Calculated properties

Within r2SCAN+U+rVV10, a (22-1) slab of vivianite (Fe3(PO4)2·8H2O) (top layer 2 H (out of FePOH2), then H, O2H (out of O3H2), O (out of OH), H (out of OH), OH (out of O3H2), FePO (out of FePOH2) and OH2) is found to have a computed E_g,surf of 3.05 eV.
the CaCrF6(01-12) surface (R-3, No. 148) (top layer F, then 2 F) was studied in r2SCAN+U, where its computed E_g,surf equals 0.76 eV.
Within r2SCAN meta-GGA, the (001) surface of Sn2OF5 (C2/m) (ending in half a plane of Sn over F) is found to have a computed E_g,surf of 2.54 eV.
the manganese metasilicate(010) surface (C2/c, No. 15) (top layer MnO2, then Mn) was studied in r2SCAN+U, where its computed E_g,surf equals 3.12 eV.
Within r2SCAN+U, the cubic perovskite potassium nickel trifluoride(110) surface (top layer a half-occupied layer of F, then KNiF) is found to have a computed E_g,surf of 4.33 eV.
The (011) surface of CuAuF4 (P-1) (ending in half a plane of Cu over F) was studied in r2SCAN meta-GGA, where its computed E_g,surf equals 0.41 eV.
the BiGeTe3(10-12) surface (P-31m, No. 162) (top layer Te, then BiGe, Te, Te and Te) was studied in r2SCAN+rVV10, where its computed E_g,surf equals 0.49 eV.
Within r2SCAN+U, the (100) surface of Rb2V3O8 (P4bm) (ending in O over Rb) is found to have a computed E_g,surf of 1.50 eV.
the LaYTe3(001) surface (Cmcm, No. 63) (top layer a half-occupied layer of LaTe, then Te) was studied in r2SCAN+rVV10, where its computed E_g,surf equals 0.31 eV.
Within r2SCAN meta-GGA, a (0001) slab of Yb2O2(CN2) (P-3m1, No. 164) (top layer O, then Yb) is found to have a computed E_g,surf of 0.40 eV.
Within r2SCAN+U, the (010) surface of MnTiO4 (P21/c) (ending in 2 O over MnTi) is found to have a computed E_g,surf of 1.37 eV.
Within r2SCAN meta-GGA, the (100) surface of YSbF8 (P21/m) (ending in F over half a plane of F and Sb) is found to have a computed E_g,surf of 4.77 eV.